{"formula": "Y₂ScN₃", "sg": "P3̄m1, #164", "xc": "r²SCAN", "mean on site force constant (Y) [N/m]": 231, "mean on site force constant (Sc) [N/m]": 176, "mean on site force constant (N) [N/m]": 156}
{"formula": "C₄H₆MnN₆O₃", "sg": "P2₁/c, #14", "xc": "r2SCAN+rVV10", "mean on site force constant (Mn) [N/m]": 126, "mean on site force constant (C) [N/m]": 938, "mean on site force constant (O) [N/m]": 562, "mean on site force constant (N) [N/m]": 620, "mean on site force constant (H) [N/m]": 267}
{"formula": "BaSr2RhO5", "sg": "Immm", "xc": "r²SCAN", "mean on site force constant (Ba) [N/m]": 73, "mean on site force constant (Sr) [N/m]": 141, "mean on site force constant (Rh) [N/m]": 509, "mean on site force constant (O) [N/m]": 144}
{"formula": "Dy₂Zn(SO₄)₂(TeO₃)₂", "sg": "P1̄, #2", "xc": "r²SCAN", "mean on site force constant (Dy) [N/m]": 213, "mean on site force constant (Zn) [N/m]": 151, "mean on site force constant (Te) [N/m]": 493, "mean on site force constant (S) [N/m]": 1236, "mean on site force constant (O) [N/m]": 304}